Crystal	Symmetry	System	Functional	Remark	Formation energy with the Fermi level at midgap [eV]
barium titanate	No. 38	La substitutional on Ba, at the chemical potential limit most favorable to the defect	r²SCAN with HSE06 band edges	further charges may be stable; By its imaginary polar vibration the perfect crystal would distort at 0 K, and these numbers are for the undistorted form	-1.42
Mg2SiO4	Fd-3m	F on O's site, in the growth that favours it most	r²SCAN with HSE06 band edges	-	0.82
Ba2OSe	Pmn21	N on O's site, in the growth that favours it most	r²SCAN+rVV10 with HSE06 band edges	-	0.91
scheelite-type barium molybdate	-	Ba self-interstitial, at the chemical potential limit most favorable to the defect	r²SCAN with HSE06 band edges	further charges may be stable	1.66